DFT results

| Formula | Case | Method | Remark | Peak photoabsorption cross section in the single-peaked O K-edge spectrum [Mb] |
|---|---|---|---|---|
| amorphous InGaZnO4 of low density (4.75 g/cm³) | mean spectrum of 8 random O atoms, defect-free, quenched sample 3, 1 eV broadening, energy scale calibrated to ZnO's measured peak | LAK with a full core hole on r²SCAN geometries | not checked against measurements; a learned potential made the glass | 0.91 |